DFT results

Ca2Pt4Al3Si [P-4m2] | WC | electronic density of states near the Fermi level (within about 0.4 eV) 0.480 states/eV per atom
tetragonal ordered Hf0.2Zr0.2Ti0.6N [No. 107], C dopant on a N site (next to 1 Hf, 4 Ti and 1 Zr), with 10% carbon | BEEF-vdW | electronic density of states near the Fermi level (within about 0.4 eV) 0.409 states/eV per atom
MnCr2GeSe6 [R3], neutral Cr vacancy (site 1 of 2), 30-atom cell | hybrid DFT (HSE06) | electronic density of states near the Fermi level (within about 0.4 eV) 0.250 states/eV per atom | spin polarization near the Fermi level 35.26 % | total spin magnetic moment of the cell 26.21 μ_B | maximum local spin moment 4.378 μ_B
tetragonal Ta2Si [No. 140], Bi dopant on a Si site, 1/8 substitution | r2SCAN+SOC | electronic density of states near the Fermi level (within about 0.4 eV) 0.521 states/eV per atom
MoIr2Co [Amm2], Fe substituting for Ir (site 2 of 3), 1 in 16 | HSE03 | electronic density of states near the Fermi level (within about 0.4 eV) 0.477 states/eV per atom | spin polarization near the Fermi level 10.19 % | total spin magnetic moment of the cell 14.81 μ_B | maximum local spin moment 2.867 μ_B
hexagonal Ti6CoGa2 [No. 189], neutral H at an interstitial site, calculated in a cell of 27 atoms | DFT (r2SCAN) | electronic density of states near the Fermi level (within about 0.4 eV) 1.030 states/eV per atom
Ti10Ga6N [P-31m] | r2SCAN+D3(BJ)-ATM | electronic density of states near the Fermi level (within about 0.4 eV) 0.833 states/eV per atom
trigonal Nb5MoC3N3 [No. 156], neutral Nb vacancy (site 1 of 5), calculated in a cell of 48 atoms | DFT (PBEsol) | electronic density of states near the Fermi level (within about 0.4 eV) 0.342 states/eV per atom
Fe2PtNi [I4/mmm], neutral Ni vacancy, 32-atom cell | DFT (PBEsol) | electronic density of states near the Fermi level (within about 0.4 eV) 0.828 states/eV per atom | spin polarization near the Fermi level -27.91 % | total spin magnetic moment of the cell 50.9 μ_B | maximum local spin moment 2.783 μ_B
Ta6NbN7 [Pm] | DFT (r2SCAN) | electronic density of states near the Fermi level (within about 0.4 eV) 0.045 states/eV per atom
monoclinic Sc3ZrO [No. 8] | hybrid DFT (HSE06) | electronic density of states near the Fermi level (within about 0.4 eV) 0.770 states/eV per atom
blue gold (AuIn2), Hg dopant on an Au site, 1/8 substitution | DFT (PBEsol) | electronic density of states near the Fermi level (within about 0.4 eV) 0.323 states/eV per atom